Ca2GdYLi4Pb4 in C2/m | vdW-DF2 | electronic DOS in a window of about ±0.4 eV centered on the Fermi energy 0.527 states/eV per atom | degree of spin polarisation around EF -20.87 % | highest spin magnetic moment among all atomic sites 6.759 Bohr magnetons
Au2GaLaSi in P4/nmm, tetragonal | r2SCAN+D3(BJ) | ΔHf -0.76 eV per atom
La2O6ScY in Pm, monoclinic | PBEsol | a 5.947 Å | cell parameter along the b axis 3.898 Å | c-axis length 6.238 Å
CSi5 in Cmc2_1, orthorhombic, neutral F in an interstitial position (F_i), 60-atom cell, C-rich | HSE06 (remark: doubtful: it includes the strain energy of another functional's geometry) | ΔEf -2.95 eV
AuRbS2 in Cmcm, orthorhombic | r²SCAN | ΔHf -0.69 eV per atom
Nb6SeTe in Pm-3, cubic | LDA | ΔHf -0.25 eV per atom
S5SeZn6 in Cm, monoclinic | HSE06 | theoretical widest gap in the density of states around EF 2.688 eV | theoretical E_gap (HOMO-LUMO) 2.688 eV
CoFe2Pd8 in C2/m, monoclinic | PBEsol | theoretical energy gap 0.00 eV
PdNiAgIn2 in P3m1 | r²SCAN | a 4.374 Å | c-axis length 5.454 Å | mass density 9.235 g/cm³ | average nearest-neighbor distance ⟨dNN⟩ 2.650 Å | average nearest-neighbor distance around Ag (CN = 11) 2.878 Å
Cs3RbS2 in P-4m2, tetragonal, neutral vacant S site (VS), 24-atom cell, from the pure elements | SevenNet-0 (machine-learned potential) | ΔEf 2.01 eV
Ba2CaS2Se2Sr in P2/m, monoclinic | r2SCAN-L (remark: doubtful: it includes the strain energy of another functional's geometry) | ΔHf -2.28 eV per atom
(010)-oriented Br3CdIn surface in Pnma, orthorhombic, 8.1 Å film | PET-OMat-S (machine-learned potential) | surface energy per unit area 0.06 J/m2
zirconium germanate in I4_1/amd, tetragonal | SCAN+rVV10 | CBM effective mass 0.59 m0
(100)-oriented Bi2CaIn3 surface in C2/c, monoclinic, 10.6 Å film | HSE06 (remark: doubtful) | electronic DOS in a window of about ±0.2 eV centered on the Fermi energy 0.365 states/eV per atom
BrTeY in Pmmn, orthorhombic, freestanding sheet, 1 layer | MACE-MPA-0+D3(BJ) (machine-learned potential) | ΔHf -1.70 eV per atom
(010)-oriented N6ScY2Zr3 surface in C2/m, monoclinic, 9.8 Å film | PBEsol | electron work function 2.59 eV
As2CaNi2Y in P-3m1, trigonal, Sb substitutional on As (SbAs), 12.5% Sb | PBEsol+DMFT | largest long-lived d-shell local moment in the paramagnetic state 0.074 Bohr magnetons | maximum instantaneous local moment of a d shell 0.955 Bohr magnetons
IrMgZn2 in I-4m2, tetragonal | PET-MAD-S 1.6 (machine-learned potential) | ΔHf -0.32 eV per atom
F4OV2 in P-1, triclinic, Sn substitutional on vanadium (Sn_V), 1 in 8 | r2SCAN+D3(BJ)-ATM | net spin magnetization integrated over the cell 13 Bohr magnetons | highest spin magnetic moment among all atomic sites 1.704 Bohr magnetons
chalcopyrite magnesium germanium arsenide, Co substitutional on Mg (CoMg), 1 in 8 | HSE06 | a 5.925 Å | c-axis length 11.13 Å | average distance from the dopant site to its 4 nearest neighbors 2.497 Å | change in average atomic volume -1.161 %
Fe2Ir3Zn in P4/mmm | LDA | electronic DOS in a window of about ±0.2 eV centered on the Fermi energy 0.939 states/eV per atom | degree of spin polarisation around EF 2.43 % | highest spin magnetic moment among all atomic sites 1.655 Bohr magnetons
AsBa2 in I4/mmm, tetragonal, P substitutional on As (PAs), 1 in 10 | r²SCAN | substitutional energy 0.35 eV
(101)-oriented NbTa4W5 surface in P4/mmm, tetragonal, 9.4 Å film | r²SCAN | theoretical energy gap 0.00 eV
(100)-oriented Cu8Sb surface in I4/mmm, tetragonal, 7.8 Å film | PBEsol | electronic DOS in a window of about ±0.2 eV centered on the Fermi energy 0.202 states/eV per atom